Computed values

Mn2IrCo2AuAl2 (P-4m2) | PBEsol | V/N: 13.0 Å3/atom
Ba3RuFe2O9 (P-3m1) | PBEsol | V/N: 12.2 Å3/atom
tetragonal Sc2AuAg3 (#99) | PBEsol | V/N: 18.0 Å3/atom
rhombohedral Ti2Ni2Zn3 (#166) | PBEsol | V/N: 13.5 Å3/atom
hexagonal TiCo6Sn6 (#191) | SevenNet-0 (machine-learned potential) | V/N: 16.1 Å3/atom
monoclinic Sc6Te2Se (#12) | r2SCAN | V/N: 22.8 Å3/atom
rhombohedral Cs2Rb3CuSb2 (#160) | SevenNet-0 (machine-learned potential) | V/N: 42.4 Å3/atom
monoclinic ordered Hf0.5Ti0.5Se2 (#7) | r2SCAN | V/N: 21.7 Å3/atom
orthorhombic HfNb2Zr3GeSi2 (#38) | HSE06 | V/N: 18.6 Å3/atom
Ti3RhIr8 (P2/m) | HSE12s | V/N: 14.0 Å3/atom
tetragonal Mg3Ni2O6 (#139) | SevenNet-l3i5 (machine-learned potential) (remark: doubtful: it relaxed to a cell whose proportions differ from the given one's by over 8%) | V/N: 10.7 Å3/atom
monoclinic Ba4AgAs (#10) | PET-MAD-S 1.6 (machine-learned potential) | V/N: 50.9 Å3/atom